Computed values

With r²SCAN, we obtain for an O atom (bonded to 2 Ga and 1 Zn; 2.59 Å from the defect) at an O vacancy holding one H (charge +1; as H on metal; the missing O was bonded to 1 Ga and 2 Zn; nearest metals Ga at 1.7 Å, Zn at 1.8 Å, Zn at 2.4 Å, Zn at 3.3 Å and Zn at 3.4 Å) in low-density amorphous InGaZnO4 (5.53 g/cm³) (remark: such values missed their lab check; a learned potential made the glass) a ¹⁷O quadrupole coupling constant (C_Q) of 4.80 MHz and an electric-field-gradient (EFG) asymmetry η of 0.28.